First-principles data

| Crystal | Symmetry | System | Method | Average outward movement of the atoms coordinating the defect site [angstrom] | Largest displacement magnitude among host-lattice atoms [angstrom] |
|---|---|---|---|---|---|
| MoSTe | P3m1 | neutral S vacancy (site 3 of 4), 36-atom cell | rVV10 | 0.350 | 1.404 |
| monoclinic La2Pd2SnZn | Pc, No. 7 | neutral V_Sn, 24-atom supercell | PBEsol | -0.309 | 0.653 |
| rhombohedral CdPbSeTe | R3m, No. 160 | neutral V_Pb, 28-atom supercell | r2SCAN | 0.080 | 0.161 |
| monoclinic N6Sc5Y | P2/m, No. 10 | neutral V_N (site 3 of 4), 24-atom supercell | r2SCAN | 0.062 | 0.108 |